DFT results

Q: What does r²SCAN+rVV10 give for Fmmm Rb2P3(011) on Fd-3m Ge(100)?
A: The interfacial work of separation is 1.12 J/m2, the minimum atom–atom distance between film and substrate is 2.38 Å and the potential step due to the interface dipole is -2.38 eV.

Q: What does a dielectric-dependent hybrid + SOC give for β-Al0.25In0.25Ga1.5O3/β-Al1.5In0.5O3 on β-Al0.25In0.25Ga1.5O3(−201) (remark: this method failed a lab check: barrier for holes)?
A: The VBM of β-Al0.25In0.25Ga1.5O3 relative to β-Al1.5In0.5O3 is 0.216 eV.

Q: What does DFT-HSE06 give for orthorhombic ZnSiN2 (Pna21)?
A: The Nv*K* (electrons, HSE06) is 1, the HSE06 electron effective mass along the lightest direction is 0.34 m_0, the maximum eigenvalue of the electron effective mass tensor at the HSE06 level is 0.39 m_0, the smallest HSE06-calculated vertical energy difference between the electron band and the next band near the CB edge is 1.9 eV, the assured electron complexity factor (HSE06) is 1 and the assured electron density-of-states effective mass (HSE06) is 0.35 m_0.

Task: estimate the r²SCAN+rVV10 with HSE06 band edges result for a cubic VH2 (111) contact to monoclinic ZnAs2 (010) (remark: this method failed a lab check: a barrier's change between two metals on one substrate).
Answer: n-SBH -0.0111 eV and p-SBH 0.891 eV